1. 4H-SiC (space group P6₃mc, No. 186), substitutional Mo on the Si site (Mo_Si), polytype 4H, quasicubic silicon site, charge-neutral with 2 unpaired electrons, averaged over crystal directions: HSE06 (partly with r²SCAN force constants) + T-matrix and Boltzmann transport (remark: the same calculation in r2SCAN missed its lab check; leaves out scattering by the defect's spin or reorientation; rough, as it's largely extrapolated to long waves; from a small supercell, whose images affect the defect strongly) 300 K lattice thermal conductivity at a defect density of 1E21 cm-3 63.1 W m-1 K-1
2. GaAs, substitutional F on the As site (F_As), charge state 0, optimized geometry with off-center F, similar to an interstitial-vacancy complex: HSE06 (partly with r²SCAN force constants) + T-matrix and Boltzmann transport (remark: the same calculation in r2SCAN missed its lab check) phonon thermal conductivity at 300 K and a defect density of 1 × 10¹⁷ cm⁻³ 46.1 W m-1 K-1, phonon heat conductivity for 1 × 10¹⁸ defects per cubic centimetre at 300 K 45.2 W m-1 K-1, phonon thermal conductivity at 300 K and a defect density of 1 × 10¹⁹ cm⁻³ 38.8 W m-1 K-1, k_ph (300 K, defect conc. 1e20 cm⁻³) 20.6 W m-1 K-1, 300 K lattice thermal conductivity at a defect density of 1E21 cm-3 7.41 W m-1 K-1
3. AlN, substitutional W on the Al site (W_Al), charge state +3, free-carrier scattering neglected, defect concentration 1 × 10²⁰ cm⁻³, directionally averaged: HSE06 (partly with r²SCAN force constants) + T-matrix and Boltzmann transport (remark: the same calculation in r2SCAN missed its lab check on dopants that give free carriers; the defect's scattering is probably a little low) 300 K lattice thermal conductivity with phonon MFPs boundary-limited to 20 nm 23.9 W m-1 K-1, 300 K lattice thermal conductivity with phonon MFPs boundary-limited to 100 nm 41.5 W m-1 K-1, 300 K lattice thermal conductivity with phonon MFPs boundary-limited to 1000 nm 57.0 W m-1 K-1
4. ZnInGaO₄ (space group R3m, No. 160), substitutional F on the O site (F_O), 1 × 10²⁰ cm⁻³ defects of charge +1 on oxygen sites surrounded by 1 Ga and 3 Zn, ordered structural model, phonon scattering by carriers ignored: HSE06 (partly with r²SCAN force constants) + T-matrix and Boltzmann transport (remark: the same calculation in r2SCAN missed its lab check on dopants that give free carriers; the defect's scattering is probably a little low; the real, disordered material conducts heat much less well) lattice thermal conductivity perpendicular to the c axis at 300 K 24.5 W m-1 K-1, lattice thermal conductivity along the c axis at 300 K 16.9 W m-1 K-1
5. cubic BAs (space group F4̄3m, No. 216), substitutional Co on the B site (Co_B), 1 × 10^20 defects per cm^3, each with charge -1 and 3 unpaired electrons, no phonon scattering by free carriers: HSE06 (partly with r²SCAN force constants) + T-matrix and Boltzmann transport (remark: the same calculation in r2SCAN missed its lab check on dopants that give free carriers; leaves out scattering by the defect's spin or reorientation; from a small supercell, whose images affect the defect strongly) κ_lat at 300 K with the defects modeled as pure mass disorder 324 W m-1 K-1, phonon thermal conductivity at 300 K with defect-induced force-constant changes but no mass difference 193 W m-1 K-1
6. alpha-Al2O3 (space group R-3c), As on Al's site, charge +2, no free-carrier scattering, 1e20 defects/cm³, averaged over directions: PBEsol (partly with r²SCAN force constants) + T-matrix and Boltzmann transport (remark: the same calculation in r2SCAN missed its lab check on dopants that give free carriers) κ_lat at 300 K with the defects modeled as pure mass disorder 31.3 W m-1 K-1
7. cubic diamond (carbon), Er on a lattice site, -1 charge state, excluding phonon scattering by free carriers: r²SCAN + T-matrix and Boltzmann transport (remark: this method missed its lab check on dopants that give free carriers) phonon thermal conductivity at 300 K and a defect density of 1 × 10¹⁷ cm⁻³ 2240 W m-1 K-1, phonon heat conductivity for 1 × 10¹⁸ defects per cubic centimetre at 300 K 2040 W m-1 K-1, phonon thermal conductivity at 300 K and a defect density of 1 × 10¹⁹ cm⁻³ 1310 W m-1 K-1, k_ph (300 K, defect conc. 1e20 cm⁻³) 350 W m-1 K-1, 300 K lattice thermal conductivity at a defect density of 1E21 cm-3 57.8 W m-1 K-1
8. Si, Zn in an interstitial position (Znᵢ), charge state +1, 1 unpaired electron, free-carrier scattering neglected, defect concentration 1 × 10²⁰ cm⁻³: HSE06 (partly with r²SCAN force constants) + T-matrix and Boltzmann transport (remark: the same calculation in r2SCAN missed its lab check on dopants that give free carriers; leaves out scattering by the defect's spin or reorientation) 300 K lattice thermal conductivity with phonon MFPs boundary-limited to 20 nm 13.3 W m-1 K-1, 300 K lattice thermal conductivity with phonon MFPs boundary-limited to 100 nm 25.3 W m-1 K-1, 300 K lattice thermal conductivity with phonon MFPs boundary-limited to 1000 nm 39.5 W m-1 K-1
9. monoclinic Ga₂O₃, substitutional P on the O site (P_O), P off-center from the threefold O site adjoining two tetrahedrally coordinated Ga, charge state +1, at 1×10²⁰ defects cm⁻³, direction-averaged, excluding scattering by free carriers: r²SCAN + T-matrix and Boltzmann transport (remark: this method missed its lab check on dopants that give free carriers) κ_lat at 300 K with the defects modeled as pure mass disorder 18.5 W m-1 K-1
10. zinc-blende InP (space group F-43m), Sb on In's site, charge +2, no free-carrier scattering: HSE06 (partly with r²SCAN force constants) + T-matrix and Boltzmann transport (remark: the same calculation in r2SCAN missed its lab check on dopants that give free carriers; the defect's scattering is probably a little low) phonon thermal conductivity at 300 K and a defect density of 1 × 10¹⁷ cm⁻³ 71.7 W m-1 K-1, phonon heat conductivity for 1 × 10¹⁸ defects per cubic centimetre at 300 K 71.1 W m-1 K-1, phonon thermal conductivity at 300 K and a defect density of 1 × 10¹⁹ cm⁻³ 66.2 W m-1 K-1, k_ph (300 K, defect conc. 1e20 cm⁻³) 44.9 W m-1 K-1, 300 K lattice thermal conductivity at a defect density of 1E21 cm-3 21.1 W m-1 K-1
11. BN (space group F-43m), F on N's site, neutral, 1e20 defects/cm³: r²SCAN + T-matrix and Boltzmann transport (remark: this method missed its lab check; rough, as a distortion around the defect is nearly unstable) 300 K lattice thermal conductivity with phonon MFPs boundary-limited to 20 nm 55.1 W m-1 K-1, 300 K lattice thermal conductivity with phonon MFPs boundary-limited to 100 nm 131 W m-1 K-1, 300 K lattice thermal conductivity with phonon MFPs boundary-limited to 1000 nm 218 W m-1 K-1
12. bixbyite In2O3 (space group Ia-3), C on O's site, charge +4, C relaxed off the site, like an interstitial beside a vacancy, no free-carrier scattering, 1e20 defects/cm³: r²SCAN + T-matrix and Boltzmann transport (remark: this method missed its lab check on dopants that give free carriers; the change in the bonds probably reaches beyond the atoms calculated; rough, as an atom is too loosely held to be harmonic) κ_lat at 300 K with the defects modeled as pure mass disorder 13.4 W m-1 K-1
13. MgO, substitutional P on the Mg site (P_Mg), charge state +1, free-carrier scattering neglected, defect concentration 1 × 10²⁰ cm⁻³: PBEsol (partly with r²SCAN force constants) + T-matrix and Boltzmann transport (remark: the same calculation in r2SCAN missed its lab check on dopants that give free carriers; the defect's scattering is probably a little low) 300 K lattice thermal conductivity with phonon MFPs boundary-limited to 20 nm 16.1 W m-1 K-1, 300 K lattice thermal conductivity with phonon MFPs boundary-limited to 100 nm 24.7 W m-1 K-1, 300 K lattice thermal conductivity with phonon MFPs boundary-limited to 1000 nm 33.0 W m-1 K-1